Calculated properties

ordered In0.25Al0.75As in P-43m, substitutional hafnium impurity at the aluminum site, ordered alloy, chemical potentials referenced to the elemental phases; hybrid DFT (HSE06) (remark: a hybrid suits this metal reservoir poorly; not checked against measurements); defect formation energy at mid-gap: 0.84 eV; lowest-formation-energy charge state at midgap: 1 e; defect formation energy ΔH_D,q (q = +1, E_F = E_V): -0.24 eV; defect formation energy ΔH_D,q (q = 0, E_F = E_V): 1.40 eV
reaction Co(EtCp)2* → Co(EtCp)* + (EtCp)* on Si-terminated CoSi2(111) precovered with 5.4 Cl per nm², surface cell area 1.49 nm²; rev-vdW-DF2 (remark: the saddle has no imaginary mode on a rigid slab; DFT didn't follow the whole path; the saddle is mainly another motion than the bond's breaking); breaking Co-C bond distance at the TS: 2.15 Å; net QTAIM charge on the adsorbate in the transition state: -0.70 e; zero-point vibrational energy correction to the forward reaction barrier: -0.16 eV
zinc-blende GaAs in F-43m, Be on Ga's site next to a vacancy of As, charge -1, spin 1/2, about Cs symmetry, nucleus: Ga with 3 As at 2.49 Å, with the most spin; hybrid DFT (HSE06) (remark: this charge is never the stable one; the isotropic part lacks core polarization); Fermi contact term for ⁶⁹Ga: 2198 MHz; axial hyperfine coupling constant b of ⁶⁹Ga (with A∥ = a + 2b): 69.5 MHz
aqueous conversion of [Ga(C6H12NO4)(H2O)2]²⁺ (octahedral, singlet, ligand bound by 2 alcohol OH, 1 amine N and 1 carboxyl O, protonated at coordinated alcohol O ×2) to [Ga(C6H12NO4)(H2O)3]²⁺ (octahedral, singlet, ligand bound by 1 alcohol OH, 1 amine N and 1 carboxyl O, protonated at alcohol O and coordinated alcohol O), balanced by liquid water; ligand, in any protonation state: bicinate; ωB97M-V/SMD//B3LYP-D4 with 12 explicit outer waters and a learned potential's vibrations (remark: not checked against measurements; unsure by about 10 kJ/mol); ΔG° at 25 °C: 22.0 kJ/mol
a-Al2O3/a-InGaZnO4 stack, Al atom (bonded to 3 O at 1.70 to 1.81 Å and 1 N at 1.86 Å; bonded to the added N; 2.0 Å into the amorphous Al2O3 from the interface) at an O vacancy with added N (charge 0; spin moment 1 μB; 1.4 Å into the amorphous Al2O3 from the interface) in a stack; hybrid DFT (HSE06) (remark: one small model of the interface); ground-state Al partial charge from intrinsic atomic orbitals: 1.29 e
silicon–carbon bond scission by the NH2O⁻ ion in water for SiC or SiCO modeled as the cluster Si(OH)F2-CH2SiH3, 3 additional explicit water molecules, 1 M etchant, associative mechanism; LC-ωPBE-D3(BJ)/SMD//B3LYP-D4 (remark: this method missed its lab check); Δ‡G at 25 °C (greatest increase from the reactants or any preceding local minimum, counting those off the path): 119.9 kJ/mol; log10 of the Eyring rate constant per bond (s⁻¹) at 25 °C and 1 M etchant: -8.2
reaction Al(EtCp)(CH3)* → Al(CH3)* + (EtCp)* on Al-terminated NiAl(100); rev-vdW-DF2 (remark: this method missed its lab check; an adsorbate's ring lies on the surface, and has nearly left its metal); E_a from the adsorbed reactant: 0.37 eV
Si at the Σ19(331)[1-10] STGB in fcc Cu, solute on the Cu site 1.1 Å away from the interface plane, boundary area of 1.11 nm² per solute atom; DFT (r2SCAN) (remark: this method missed its lab check); E_seg vs. substitutional solute in bulk Cu (E_seg < 0: segregation favored): -0.21 eV